Computed values

r²SCAN+rVV10 with HSE06 band edges gives the Ag2BaS2(0001)/YTaO4(010) interface a valence band offset ΔEv (positive if lower in YTaO4) of 3.45 eV and a conduction band offset ΔEc (positive if lower in YTaO4) of -0.199 eV.
r²SCAN+rVV10 with HSE06 band edges predicts that the BeSe(100)/BaTiF6(10-10) interface has a valence band offset ΔEv (positive if lower in BaTiF6) of 5.93 eV and a conduction band offset ΔEc (positive if lower in BaTiF6) of 2.63 eV.
r²SCAN+rVV10 with HSE06 band edges predicts that the Cu2CdSiTe4(001)/Bi2O2Se(101) interface has a valence band offset ΔEv (positive if lower in Bi2O2Se) of 1.05 eV and a conduction band offset ΔEc (positive if lower in Bi2O2Se) of 1.24 eV.
r²SCAN+rVV10 with HSE06 band edges gives the SrSiO3(10-1)/Bi2Te2Se(0001) interface a valence band offset ΔEv (positive if lower in Bi2Te2Se) of -2.57 eV and a conduction band offset ΔEc (positive if lower in Bi2Te2Se) of 3.59 eV.
r²SCAN+rVV10 with HSE06 band edges gives I-42m Ag2BaGeS4(001) on Fm-3m BaTe(100) a valence band offset ΔEv (positive if lower in BaTe) of 0.366 eV and a conduction band offset ΔEc (positive if lower in BaTe) of -0.0513 eV.
r²SCAN+rVV10 with HSE06 band edges gives I4/mmm Dy2O2Te(101) on P63/mmc WSe2(0001) (remark: 4f levels left out) a valence band offset ΔEv (positive if lower in WSe2) of 0.751 eV and a conduction band offset ΔEc (positive if lower in WSe2) of 1.00 eV.
r²SCAN+rVV10 with HSE06 band edges gives the InGaSb2(100) [zincblende (110)]/Cu2HgSiTe4(103) interface, lattice match 3 a valence band offset ΔEv (positive if lower in Cu2HgSiTe4) of 0.464 eV and a conduction band offset ΔEc (positive if lower in Cu2HgSiTe4) of -0.117 eV.
r²SCAN+rVV10 with HSE06 band edges gives the SiS2(010)/Bi2TeO5(100) interface a valence band offset ΔEv (positive if lower in Bi2TeO5) of -0.697 eV and a conduction band offset ΔEc (positive if lower in Bi2TeO5) of 0.0923 eV.
r²SCAN+rVV10 with HSE06 band edges predicts that the CdAs2(100)/ScAlN2(010) [wurtzite (10-10)] interface, lattice match 2 has a valence band offset ΔEv (positive if lower in ScAlN2) of 1.33 eV and a conduction band offset ΔEc (positive if lower in ScAlN2) of -1.97 eV.
r²SCAN+rVV10 with HSE06 band edges predicts that Fm-3m MgSe(100) on F-43m DyNiSb(100) (remark: 4f levels left out) has a valence band offset ΔEv (positive if lower in DyNiSb) of -2.04 eV and a conduction band offset ΔEc (positive if lower in DyNiSb) of 0.0620 eV.
r²SCAN+rVV10 with HSE06 band edges gives the SrF2(111)/KErS2(0001) interface (remark: 4f levels left out) a valence band offset ΔEv (positive if lower in KErS2) of -6.38 eV and a conduction band offset ΔEc (positive if lower in KErS2) of -0.511 eV.
r²SCAN+rVV10 with HSE06 band edges gives the Sr2In2O5(100)/InGaP2(100) [zincblende (110)] interface a valence band offset ΔEv (positive if lower in InGaP2) of -0.851 eV and a conduction band offset ΔEc (positive if lower in InGaP2) of -0.333 eV.
r²SCAN+rVV10 with HSE06 band edges predicts that the AlP(110)/NiF2(100) interface has a valence band offset ΔEv (positive if lower in NiF2) of 2.86 eV and a conduction band offset ΔEc (positive if lower in NiF2) of -0.867 eV.
r²SCAN+rVV10 with HSE06 band edges predicts that the NaBr(100)/AuI(001) interface has a valence band offset ΔEv (positive if lower in AuI) of -1.66 eV and a conduction band offset ΔEc (positive if lower in AuI) of 1.57 eV.
r²SCAN+rVV10 with HSE06 band edges predicts that the BeAl2O4(010)/NaI(100) interface has a valence band offset ΔEv (positive if lower in NaI) of -2.58 eV and a conduction band offset ΔEc (positive if lower in NaI) of 1.36 eV.
r²SCAN+rVV10 with HSE06 band edges predicts that the AgAlSe2(101)/CuInSe2(101) interface has a valence band offset ΔEv (positive if lower in CuInSe2) of -0.756 eV and a conduction band offset ΔEc (positive if lower in CuInSe2) of 0.815 eV.